At the r2SCAN+U+rVV10 level, KPbFe2Cl8 (P1) shows an electron effective mass for density of states calculations of 25 m_0, an effective density of states at the conduction band edge at 300 K of 3.1e+21 per cm³, a CB1–CB2 separation within the CBM spin channel of 0.04 eV, a mh* (DOS) of 16 m_0, a NV (300 K) of 1.6e+21 per cm³ and a separation of the two highest valence bands in the VBM spin channel of 0.84 eV.
According to r2SCAN, AlNi8Ge2 (Immm, #71) has a hyperbolic window width of 0.00 eV and an avg. Im ε_inter for λ from 800 to 2500 nm of 50.
At the r2SCAN level, Al2Ba3 (Cmmm, #65) shows a real part of the relative permittivity at 633 nm of -2.3 and an ε″(633 nm) of 11.
At the HSE06 level, Pb2O5Se (C2/m, #12) shows a calculated Eg^dir of 4.02 eV, a calculated Eg^SOC of 3.61 eV and a calculated smallest same-k valence-to-conduction gap with SOC of 3.93 eV.
At the r2SCAN level, Au3AgSr3 (C2/m, #12) shows a Fermi-level DOS including spin-orbit effects of 0.53 per eV per atom.
According to r2SCAN+rVV10 shifted to the HSE06 gap, C15H12N4O4S (P-1, #2) has a static index of refraction (electronic only) of 1.90, an electronic dielectric constant of 3.60, a real part of the complex refractive index at 589 nm of 2.02, a long-wavelength refractive-index anisotropy of 0.465, a birefringence Δn at 589 nm of 0.648 and an Abbe value of 5.8.
At the r2SCAN level, SnTiMg2 (P4/mmm, #123) shows a size of the spin moment per titanium atom with spin-orbit interaction included of 1.38 μ_B.
According to r2SCAN+rVV10, Gd-155 Moessbauer spectrometry of GdTl9Te6 (I4/m, #87) has a Gd isomer shift relative to the SmPd3 source of 0.52 mm/s, a Gd quadrupole coupling constant of -2.68 mm/s, a zz component of the Gd electric-field-gradient tensor in its principal axis system of -6.09 ×10²¹ V/m² and an EFG asymmetry parameter η at the Gd site of 0.00.